Formula; Case; Functional; Remark; Result
2H-MoSe₂:P (P63/mmc, 6.25% Se-site substitution, [P] = 2.0×10²¹ cm⁻³); non-SOC calculation, bulk layered phase, ordered array of charge-neutral dopants, undoped lattice constants from r2SCAN+rVV10; LAK on r2SCAN+rVV10 geometries; not checked against measurements; "energy of the conduction valley at 0.25 of the way from K to H relative to the band edge (undoped host) 0.172 eV; change on doping in the energy of the conduction valley at 0.25 of the way from K to H relative to the band edge -0.046 eV; depth of the valence valley at K below the valence band edge (undoped host) 0.315 eV; change on doping in the depth of the valence valley at K below the valence band edge 0.322 eV"
Se-site-doped 2H-MoSe₂ (P63/mmc) with an atomic ratio N/(Se + N) of 2.08% (6.7×10²⁰ cm⁻³); non-SOC calculation, bulk layered phase, ordered array of charge-neutral dopants, undoped lattice constants from r2SCAN+rVV10; r2SCAN on r2SCAN+rVV10 geometries; "not checked against measurements; its carriers are neither clearly free nor bound"; "energy of the conduction valley at 0.25 of the way from K to H relative to the band edge (undoped host) 0.179 eV; change on doping in the energy of the conduction valley at 0.25 of the way from K to H relative to the band edge -0.105 eV; depth of the valence valley at K below the valence band edge (undoped host) 0.322 eV"
W-site-doped 2H-WSe₂ (P63/mmc) with an atomic ratio V/(W + V) of 2% (3.2×10²⁰ cm⁻³); non-SOC calculation, bulk layered phase, ordered array of charge-neutral dopants, undoped lattice constants from r2SCAN+rVV10; r2SCAN on r2SCAN+rVV10 geometries; not checked against measurements; "energy of the conduction valley at 0.25 of the way from K to H relative to the band edge (undoped host) 0.255 eV; change on doping in the energy of the conduction valley at 0.25 of the way from K to H relative to the band edge -0.008 eV; depth of the valence valley at K below the valence band edge (undoped host) 0.225 eV; change on doping in the depth of the valence valley at K below the valence band edge -0.025 eV"
2H-WS₂:Ta (P63/mmc, 12.5% W-site substitution, [Ta] = 2.3×10²¹ cm⁻³); non-SOC calculation, bulk layered phase, ordered array of charge-neutral dopants, undoped lattice constants from r2SCAN+rVV10; LAK on r2SCAN+rVV10 geometries; not checked against measurements; energy of the conduction valley at 0.25 of the way from K to H relative to the band edge (undoped host) 0.162 eV
S-site-doped 2H-WS₂ (P63/mmc) with an atomic ratio Br/(S + Br) of 1% (3.7×10²⁰ cm⁻³); non-SOC calculation, bulk layered phase, ordered array of charge-neutral dopants, undoped lattice constants from r2SCAN+rVV10; LAK on r2SCAN+rVV10 geometries; "not checked against measurements; its carriers are neither clearly free nor bound"; energy of the conduction valley at 0.25 of the way from K to H relative to the band edge (undoped host) 0.163 eV
2H-MoSe₂:Re (P63/mmc, 12.5% Mo-site substitution, [Re] = 2.0×10²¹ cm⁻³); non-SOC calculation, bulk layered phase, ordered array of charge-neutral dopants, undoped lattice constants from r2SCAN+rVV10; LAK on r2SCAN+rVV10 geometries; not checked against measurements; "energy of the conduction valley at 0.25 of the way from K to H relative to the band edge (undoped host) 0.172 eV; depth of the valence valley at K below the valence band edge (undoped host) 0.315 eV; change on doping in the depth of the valence valley at K below the valence band edge -0.003 eV"
2H-MoSe₂:Ta (P63/mmc, 12.5% Mo-site substitution, [Ta] = 2.0×10²¹ cm⁻³); non-SOC calculation, bulk layered phase, ordered array of charge-neutral dopants, undoped lattice constants from r2SCAN+rVV10; r2SCAN on r2SCAN+rVV10 geometries; not checked against measurements; "energy of the conduction valley at 0.25 of the way from K to H relative to the band edge (undoped host) 0.179 eV; change on doping in the energy of the conduction valley at 0.25 of the way from K to H relative to the band edge 0.023 eV; depth of the valence valley at K below the valence band edge (undoped host) 0.323 eV; change on doping in the depth of the valence valley at K below the valence band edge 0.042 eV"